KrF2(101) deposited on CsCl(110), coincidence cell 3; r²SCAN+rVV10; work of separation: 0.223 J/m²; shortest distance across: 2.35 Å; interface dipole: 0.951 eV
GaAs(110) deposited on CsS(011); r²SCAN+rVV10; work of separation: 0.369 J/m²; shortest distance across: 2.69 Å; interface dipole: 2.02 eV
KNbO3(010) deposited on Mg2Sn(111), coincidence cell 3; r²SCAN+rVV10; work of separation: 0.999 J/m²; shortest distance across: 1.91 Å; interface dipole: 0.542 eV
P63/mmc V2AlC(0001) on P42/nmc ZrO2(100), fit 2; r²SCAN+rVV10 (remark: this method failed a lab check: work of separation); work of separation: 2.33 J/m²
body-centered cubic W(110) deposited on Bi4Se3(0001); r²SCAN+rVV10; work of separation: 2.07 J/m²; shortest distance across: 2.51 Å; contact potential: 0.113 eV
AlGaN2(110) [wurtzite (10-10)] deposited on CaMg2N2(0001), coincidence cell 2; r²SCAN+rVV10; work of separation: 1.69 J/m²; shortest distance across: 1.90 Å; interface dipole: 1.81 eV
MgBe2N2(10-11) deposited on CsPbCl3(100); r²SCAN+rVV10; work of separation: 0.412 J/m²; shortest distance across: 2.65 Å; interface dipole: 0.0806 eV
Na(100) deposited on Pd2Si(11-21), coincidence cell 2; r²SCAN+rVV10; work of separation: 1.40 J/m²; shortest distance across: 2.80 Å; contact potential: -2.42 eV
Nb5Te4(100) deposited on ZnTe(110); r²SCAN+rVV10 (remark: this method failed a lab check: work of separation); work of separation: 0.146 J/m²
NaScO2(0001) deposited on t-HfO2(101); r²SCAN+rVV10; work of separation: 0.404 J/m²; shortest distance across: 2.25 Å; interface dipole: -1.02 eV
P3121 Te(10-10) on R3m GeTe(11-20); r²SCAN+rVV10; work of separation: 0.416 J/m²; shortest distance across: 3.29 Å; interface dipole: -0.423 eV
ZrS2(0001) deposited on PbTe(100); r²SCAN+rVV10; work of separation: 0.343 J/m²; shortest distance across: 3.45 Å; interface dipole: 0.663 eV